Simulation summary

HSE06 run on SrPtPuO₆ (P3̄1c) finished: theoretical band gap = 2.04 eV
r2SCAN+rVV10 run on SnGeSe₄ (P4̄2c) finished: mean electron mass = 0.20 m_e
r2SCAN run on LaScPt₂Ga₂ (P3̄m1) finished: shear modulus = 32.1 GPa, Young's modulus = 87.8 GPa, Poisson ratio = 0.37, density = 9.90 g/cm³, hydrostatic bulk modulus = 106 GPa, universal anisotropy index = 1.5
r2SCAN+U+rVV10 run on FrCrBr₃ (C2/m) finished: hole mass (along b) = 1.8 m_e